Simulation summary

Formula & System & Method & Al-N bond length of the adsorbed species [Å] & Longest carbon-nitrogen bond length in the adsorbate [Å] \\
\hline
Al(iPr-amd)(CH3)2 adsorbed on Al/Cu-terminated θ-CuAl2(101) & iPr-amd: N,N'-diisopropylacetamidinate & rev-vdW-DF2 & 2.09 & 1.50 \\